| formula | symmetry | system | method | remark | electron effective mass m* [mₑ] |
|---|---|---|---|---|---|
| defect chalcopyrite In2HgSe4 | - | (001) biaxial strain, ε = +1.5% | DFT-PBE | - | 0.09 |
| Pb2HfZrO6 | P4/mmm | - | DFT-PBEsol | doubtful | 0.27 |
| SrBaHf2O6 | P4/mmm | - | DFT-PBE | - | 0.45 |
| orthorhombic Zn3CdO4 | Amm2 | - | WC | doubtful: the gap is so narrow that the bands may be inverted | 0.08 |
| orthorhombic SnSi4C5 | Imm2 | - | mBJ | - | 0.33 |
| pre-perovskite TiPbO3 | I4/m | (110) biaxial strain, ε = -2.25% | DFT (r2SCAN) | - | 1.18 |
| rhombohedral Hf2InGa2N5 | R-3m | - | DFT-PBE | - | 0.40 |
| triclinic H2ZnSO5 | P-1 | (100) biaxial strain, ε = -1.2% | DFT-PBEsol | - | 0.49 |
| tetragonal Na5ClBr4 | I4/mmm | - | DFT (r2SCAN) | - | 0.35 |
| hexagonal Sc2MgSiO6 | P-6m2 | - | DFT-PBE | - | 0.62 |
| Sn3SiC4 | P-43m | +0.8% biaxial strain in the (001) plane | PBE+D3 | - | 0.47 |
| Ge5HfN8 | Pm | - | rSCAN | - | 0.26 |